Simulation summary

L-SbOF (space group Pnma), neutral Sb vacancy, 24-atom cell, from the pure elements
functional: MACE-MPA-0+D3(BJ) (machine-learned potential)
defect formation energy: 5.12 eV

ordered SnS₁.₇₅Se₀.₂₅ (space group P1, no. 1), neutral vacancy on the S sublattice (site 3 of 7), 24-atom simulation cell, with respect to the elemental phases
functional: r2SCAN+D3(BJ)
defect formation energy: 2.07 eV

Ag-Au compound AgAu₇ (space group Fm3̄m, no. 225), neutral vacancy on the Ag sublattice, 32-site supercell, μ_Ag at the Ag-rich limit
functional: r2SCAN+D3(BJ)
remark: doubtful: it includes the strain energy of another functional's geometry
defect formation energy: 0.93 eV

ordered In₀.₂₅Ga₀.₇₅P₀.₇₅As₀.₂₅ (space group P3m1, no. 156), neutral Ga on the As site, 32-atom simulation cell, with respect to the elemental phases
functional: DFT (PBE)
remark: doubtful
defect formation energy: 1.57 eV

sodium iron cobalt fluoride (Na₂FeCoF₆) (space group C2/m, no. 12), neutral vacancy on the Na sublattice, 30-atom simulation cell, with respect to the elemental phases
functional: AM05
remark: doubtful: it includes the strain energy of another functional's geometry
defect formation energy: 2.09 eV

titanium carbide (Ti₈C₅) (space group R3̄m, no. 166), neutral vacancy on the Ti sublattice (3-fold site), 26-site supercell, μ_C at the C-rich limit
functional: DFT (PBEsol)
defect formation energy: 3.56 eV

PbSiC₂ (space group P4̄m2, no. 115), neutral Pb interstitial, 32-atom simulation cell, with respect to the elemental phases
functional: r2SCAN meta-GGA
remark: doubtful: it includes the strain energy of another functional's geometry
defect formation energy: 7.49 eV

NbVC (space group P3m1), neutral V vacancy, 27-atom cell, from the pure elements
functional: PET-MAD-S 1.6 (machine-learned potential)
defect formation energy: 4.19 eV

lanthanum gallium scandium oxide (LaGaSc₂O₆) (space group R3, no. 146), neutral vacancy on the Sc sublattice (site 2 of 2), 40-atom simulation cell, with respect to the elemental phases
functional: r2SCAN meta-GGA
remark: doubtful: it includes the strain energy of another functional's geometry
defect formation energy: 13.75 eV

Al₄SiO₈ (space group C2/m, no. 12), neutral Al interstitial, 26-atom simulation cell, with respect to the elemental phases
functional: DFT (PBEsol)
defect formation energy: 3.19 eV

Mg3Zn5O8 (space group Amm2), neutral Zn vacancy (site 3 of 3), 32-atom cell, from the pure elements
functional: DFT (PBE)
remark: doubtful: it includes the strain energy of another functional's geometry
defect formation energy: 6.01 eV

ZrSiC₂ (space group P3m1, no. 156), neutral vacancy on the Zr sublattice (site 2 of 3), 36-atom simulation cell, with respect to the elemental phases
functional: SevenNet-0+D3(BJ) (machine-learned potential)
defect formation energy: 7.64 eV

ordered Sb₂Se₀.₅Te₂.₅, neutral vacancy on the Sb sublattice (next to 1 Se and 5 Te) in a sheet, 20-atom simulation cell, with respect to the elemental phases
functional: DFT (PBEsol)
remark: doubtful
defect formation energy: 1.61 eV

titanium niobium aluminum carbide (TiNbAlC) (space group P6̄m2, no. 187), neutral vacancy on the Ti sublattice, +0.5% biaxial (0001) strain, 32-atom supercell, elemental reference states
functional: DFT (PBEsol)
defect formation energy: 5.18 eV

magnesium cadmium zinc oxide (MgCdZn₄O₆) (space group P3m1, no. 156), neutral Mg on the Zn site (site 4 of 4), 36-atom simulation cell, with respect to the elemental phases
functional: DFT-LDA
remark: doubtful: it includes the strain energy of another functional's geometry
defect formation energy: -2.18 eV

ordered W₀.₅Mo₀.₅S₂ (space group P3̄m1, no. 164), neutral S on the W site, 48-atom simulation cell, with respect to the elemental phases
functional: r2SCAN+D3(BJ)
defect formation energy: 6.14 eV

GeSi7 (space group R3m), neutral Si vacancy (site 6 of 7), 32-atom cell, Ge-rich
functional: LAK
remark: doubtful: it includes the strain energy of another functional's geometry
defect formation energy: 4.06 eV

lanthanum aluminum oxide (LaAlO₃) (space group I4/mcm, no. 140), neutral interstitial F atom, 40-atom simulation cell, with respect to the elemental phases
functional: DFT (PBE)
defect formation energy: 1.62 eV

TaNbAl6 (space group P4/mmm), neutral Al vacancy (next to 8 Al and 4 Nb), 32-atom cell, from the pure elements
functional: DFT (PBEsol)
remark: doubtful: it includes the strain energy of another functional's geometry
defect formation energy: 2.35 eV

Ti2TaNbB8 (space group Pmmm), neutral B vacancy (site 2 of 2), 24-atom cell, from the pure elements
functional: DFT (PBEsol)
defect formation energy: 1.51 eV

indium aluminum nitride (InAl₂N₃) (space group Cmc2₁, no. 36), neutral vacancy on the Al sublattice (site 1 of 2), 24-atom simulation cell, with respect to the elemental phases
functional: DFT (PBE)
remark: doubtful: it includes the strain energy of another functional's geometry
defect formation energy: 8.68 eV

GeBi₃SbSe₇ (space group P3m1, no. 156), neutral Sb on the Se site (site 5 of 7), 36-atom simulation cell, with respect to the elemental phases
functional: DFT (PBE)
remark: doubtful: it includes the strain energy of another functional's geometry
defect formation energy: 1.64 eV

magnesium gallium aluminum oxide (Mg₃GaAlO₆) (space group R3m, no. 160), neutral Al interstitial, 44-atom simulation cell, with respect to the elemental phases
functional: r2SCAN+D3(BJ)
remark: doubtful: it includes the strain energy of another functional's geometry
defect formation energy: 2.42 eV

TaSiC2 (space group P3m1), neutral Ta interstitial, 36-atom cell, from the pure elements
functional: SevenNet-l3i5 (machine-learned potential)
defect formation energy: 3.59 eV

YGa2Al3N6 (space group Cm), neutral Al vacancy (site 3 of 3), 36-atom cell, from the pure elements
functional: DFT-LDA
remark: doubtful: it includes the strain energy of another functional's geometry
defect formation energy: 9.18 eV

ordered Ba₀.₅Sr₀.₅TiO₃ (space group Pm, no. 6), neutral vacancy on the Ti sublattice, 30-atom simulation cell, with respect to the elemental phases
functional: DFT (PBEsol)
defect formation energy: 15.02 eV

ordered SnSSe₀.₅Te₀.₅ (space group P3m1, no. 156), neutral vacancy on the Sn sublattice (next to 3 S and 3 Se), 24-atom simulation cell, with respect to the elemental phases
functional: r2SCAN+D3(BJ)
defect formation energy: 3.17 eV

hafnium tungsten aluminum carbide (Hf₃WAl₂C₂) (space group P3m1, no. 156), neutral W interstitial, 32-atom simulation cell, with respect to the elemental phases
functional: DFT-LDA
remark: doubtful: it includes the strain energy of another functional's geometry
defect formation energy: 1.68 eV

HfNbN2 (space group P-3m1), neutral N vacancy (next to 6 Hf), 32-atom cell, from the pure elements
functional: MACE-MPA-0 (machine-learned potential)
defect formation energy: 2.99 eV

Hg₃Zn₃Se₅Te (space group P3m1, no. 156), neutral vacancy on the Hg sublattice (next to 1 Se and 3 Te), 36-atom simulation cell, with respect to the elemental phases
functional: DFT (PBE)
remark: doubtful: it includes the strain energy of another functional's geometry
defect formation energy: 0.11 eV

geversite (PtSb₂), neutral interstitial N atom, 24-site supercell, μ_Sb at the Sb-rich limit
functional: r2SCAN meta-GGA
defect formation energy: 3.73 eV

Y-Ga compound YGa₂ (space group P6/mmm, no. 191), neutral Ga interstitial, 24-site supercell, μ_Y at the Y-rich limit
functional: PET-OMat-S (machine-learned potential)
defect formation energy: 1.98 eV